Calculated properties

a-SiO₂ slab carrying 1.4 free OH per nm² of surface, etch step (*O)3Si(OH) + HF(g) + H2O(g) → (*O)3SiF + H2O(g) + H2O(g) (HF replacing OH, with H2O as the proton's relay), initial coordination shell of the reacting Si: 4 O at 1.62, 1.63, 1.65 and 1.66 Å, scissile bond 1.62 Å, supercell area 1.45 nm² | r²SCAN+rVV10 (remark: one patch of a glass that a learned potential made; one site of one small amorphous model; the surface is metastable, as it has a lower form) | dipole moment change Δμz per cell (z pointing out of the surface, after minus before the step, any volatile product removed) -0.07 e Å
hydroxylated rutile SnO2(110), with 4.7 terminal OH and 4.7 bridging OH per nm², etch step *Sn + *OH + HCl(g) + H2O(g) → *Sn-Cl + H2O(g) + H2O(g) (HCl turning OH into H2O, with H2O as the proton's relay), cell area 1.29 nm² | r²SCAN+rVV10 (remark: sensitive to the slab's thickness) | dipole moment change Δμz per cell (z pointing out of the surface, after minus before the step, any volatile product removed) -0.15 e Å
(2 × 2) reconstruction of H-covered GaP(001), reaction GaCl3(g) + H* → GaCl2* + HCl(g) (exchange with a surface group; the molecule's Cl atom bonds to the surface group's H atom, and the rest of the molecule stays on the surface) at a surface P atom, one H atom on each surface dimer, 1.18 nm² cell | r²SCAN+rVV10 | change in slab dipole per cell along the outward normal from before to after the step, once any volatile product has left -0.25 e Å
clean amorphous InGaZnO₄ surface, etch step COF2(g) → COF (on 1 Ga and 1 O) + F (on 2 Zn), with the surface's O-Ga and In-O formed (COF2 breaking its C-F bond), cell area 1.16 nm² | r²SCAN+rVV10 (remark: one patch of a glass that a learned potential made; the saddle covers only a later part of the step) | μ⊥(TS) − μ⊥(initial surface) per cell, positive toward the vacuum -0.15 e Å